Compound  Symmetry  Method  Volume [Å^3/atom]
RbKO  P42/mmc, no. 131  PBEsol  23.3